Calculations on Cr2Co3Ir3 (P-6m2) with DFT-r2SCAN yield a shortest Co–Ir bond length of 2.58 angstrom, a shortest Cr–Co bond length of 2.59 angstrom and a shortest Cr–Ir bond length of 2.60 angstrom.